DFT results

crystal, symmetry, functional, result
Cs4Hg2ZnBi2, C2/m, r²SCAN+rVV10, Vzz(Hg) -38.3 ×10²¹ V/m²; η of the EFG at Hg 0.09
LaPtSnSi, P21/m, r2SCAN, Vzz(Pt) 6.47 ×10²¹ V/m²; η of the EFG at Pt 0.20